DFT results

Formula	Space group	System	Functional	Remark	Surface energy [J/m²]
Al2Fe3B2(110)	Cmmm	14.2 Å thick layer	HISS	doubtful: it includes the strain energy of another functional's geometry	2.01
In4AlAs5	I-4	(100) surface, 14.2 Å film	r2SCAN	-	0.91
TlCdAsBr6	P312	(11-20) surface, 10.4 Å film	HSE06	-	0.03
InAg2MgBa(100)	I-4m2	9.0 Å thick layer	r2SCAN	-	0.70
AlCa2Sr(110)	P4mm	5.4 Å thick layer	r²SCAN+rVV10	-	0.60
Heusler GaNi2V(110)	-	4.0 Å thick layer	PET-OMat-S (machine-learned potential)	-	1.70
Pd5Fe4(110)	I4/mmm	11.3 Å thick layer	optB88-vdW	doubtful: it includes the strain energy of another functional's geometry	2.28
cubic aluminium arsenide(110)	-	12.1 Å thick layer	PBEsol+D3(BJ)	doubtful: it includes the strain energy of another functional's geometry	1.07
Pt2TaMg(110)	P4/mmm	12.1 Å thick layer	r²SCAN+SOC	doubtful: it includes the strain energy of another functional's geometry	2.06
NiPd2VGe2(001)	P-4m2	19.9 Å thick layer	PBEsol	-	0.98
CuAu3(100)	I4/mmm	5.9 Å thick layer	LDA	doubtful: it includes the strain energy of another functional's geometry	1.84
PdPtSrO6(11-20)	P312	5.2 Å thick layer	mBEEF	doubtful: it includes the strain energy of another functional's geometry	1.17
VPtB	Cmcm	(001) surface, 10.2 Å film	HSE06	doubtful: it includes the strain energy of another functional's geometry	2.96
InNi2U(110)	Fm-3m	4.5 Å thick layer	SevenNet-0 (machine-learned potential)	-	1.12
PtMoTi3(001)	Cmcm	6.6 Å thick layer	SevenNet-0 (machine-learned potential)	-	1.88
Sr6Sb3O2(101)	I4/mmm	14.6 Å thick layer	PBEsol	-	0.56